DFT results

Calculations on substitutional Nb on the W site (Nb_W) in a sheet of Ag2WSe4 (1 in 4) with DFT-r2SCAN yield a lattice constant a of 6.037 Å, a height between the outermost atoms of 2.990 Å, a mean distance from the doped site to its 4 nearest neighbours of 2.437 Å and a change in area per atom of 0.272 %. Calculations on substitutional Hf on the Lu site (Hf_Lu) in LuCuPbSe3 (Cmcm, #63) (1 in 6) with optB88-vdW (remark: doubtful: it includes the strain energy of another functional's geometry) yield a substitution energy of 1.65 eV. Calculations on substitutional Sn on the Nb site (Sn_Nb) in SrAlNbO5 (C2/c, #15) (1 in 4) with TM (remark: doubtful: it includes the strain energy of another functional's geometry) yield a substitution energy of 5.59 eV. With DFT-PBEsol, we obtain for neutral Sr on the Ba site (Sr_Ba) in ordered Ba0.5Sr0.5Au2 (P6/mmm, #191) (24-atom cell, from the pure elements) a formation energy of 0.11 eV. Calculations on the (010) RhPtGe2 surface (Pmn21, #31) (5.5 Å film) with DFT (LDA) (remark: doubtful: it includes the strain energy of another functional's geometry) yield a surface energy of 2.17 J/m2. Calculations on the (100) surface of MgPbS2 (C2/m) (14.0 Å film) with DFT-HSE06 yield an electron affinity of 2.82 eV. With DFT-r2SCAN, we obtain for substitutional Au on the Ti site (Au_Ti) in Ruddlesden–Popper Sr3Ti2O7 (1 in 8) a lattice constant a of 3.928 Å, a lattice constant c of 20.32 Å, a mean distance from the doped site to its 6 nearest neighbours of 2.036 Å and a change in volume per atom of 1.248 %. With DFT-r2SCAN, we obtain for Mn substituting for V in FeV2O4 (Fd-3m) (1 in 8) a substitution energy of 0.97 eV.